Simulation summary

reaction CH3OH* → CH2OH* + H* on Ru(10-15) precovered with 1.2 DMPD per nm², 1.69 nm² cell, dmpd: 2,4-dimethylpentadienyl | harmonic transition-state theory on RPBE//rev-vdW-DF2 (remark: any barrier to entering the layer is left out) | log10 of the reaction probability per collision from the gas (300 °C, if the layer doesn't block it) -6.8
surface reaction N2H4(ads) → 2 NH2(ads) on Mo(110) with CO preadsorbed at a coverage of 7.1 nm⁻², in-plane cell area 1.12 nm² | harmonic transition-state theory on r2SCAN+rVV10//rev-vdW-DF2 (remark: the same calculation in rev-vdW-DF2 missed its lab check on clean surfaces' barriers; any barrier to entering the layer is left out) | log10 of the reaction probability per collision from the gas (300 °C, if the layer doesn't block it) 0.0
H abstraction step Rh(N,N′-dimethylacetamidinate)(CO)2* → Rh(CH3NC(CH3)NCH2)(CO)2* + H* on rhodium(111) at an Si precoverage of 10.2 nm⁻², 1.57 nm² cell, Me-amd: N,N'-dimethylacetamidinate | harmonic transition-state theory on optB88-vdW//rev-vdW-DF2 (remark: the same calculation in rev-vdW-DF2 missed its lab check on clean surfaces' barriers; may be too fast, as any rise to the separated fragments isn't counted) | log10 of the reaction probability per collision from the gas (300 °C) 0.0